{"formula": "Ga₄NiSc", "sg": "Cmcm", "xc": "r²SCAN", "calculated density [g cm⁻³]": 6.72, "E_compound − E_competing phases [meV/atom]": 25, "cohesive energy E_c [eV/atom]": 3.83, "DOS at the Fermi level [per eV per atom]": 0.29}
{"formula": "Na2Ba4V2O9(O2)", "sg": "P-1", "xc": "r2SCANh", "calculated E_g (direct) [eV]": 3.66, "calculated density [g cm⁻³]": 4.60}
{"formula": "AuCa", "sg": "Cmcm", "xc": "GGA-PBE", "calculated density [g cm⁻³]": 7.62, "E_compound − E_competing phases [meV/atom]": -38, "cohesive energy E_c [eV/atom]": 3.29, "DOS at the Fermi level [per eV per atom]": 0.66}
{"formula": "PbAsO₃Cl", "sg": "P3̄", "xc": "a calculation of effective masses (r2SCAN on HSE06+D3's structure, without spin-orbit coupling)", "mean hole effective mass m_h* [mₑ]": 0.81, "m*_DOS,e [mₑ]": 0.54, "electron effective mass in the lightest direction [mₑ]": 0.48, "electron effective mass in the heaviest direction [mₑ]": 0.75, "CB to CB+1 separation ΔE at the CBM k-point [eV]": 1.73, "density of states effective mass of holes m_dh [mₑ]": 1.24}
{"formula": "Ra2Sc2O5", "sg": "Ima2", "xc": "r²SCAN", "ΔE_f [eV/atom]": -3.3}
{"formula": "Nb4NiSn2Si", "sg": "I4/mcm", "xc": "r²SCAN", "remark": "the magnetic order is undecided", "magnetic moment per atom [Bohr magnetons per atom]": 0.0}
{"formula": "Co₂TlS₂", "sg": "I4/mmm", "case": "no spin", "xc": "r²SCAN", "calculated density [g cm⁻³]": 7.25, "cohesive energy E_c [eV/atom]": 3.77, "DOS at the Fermi level [per eV per atom]": 1.623}
{"formula": "GaInPSb/InAs (ε = −0.8%, cation-first stacking, P–Ga pairs)", "xc": "HSE06 with PBE spin-orbit shift and PBE potential alignment", "remark": "positive if it keeps its carrier in the second material", "ΔE_v [eV]": -0.307, "CBM offset [eV]": 0.307}